Task: estimate the DFT-PBEsol result for wolframite-type GaTaO4 (space group P2/c) (+1% uniaxial strain along [100]) (remark: without LO-TO splitting).
Answer: highest optical phonon frequency at Γ 816 cm^-1

Task: estimate the DFT-r2SCAN result for PtZnZr₄ (space group Cmmm).
Answer: softest optical mode frequency at q = 0 (negative if unstable) 33.87 cm^-1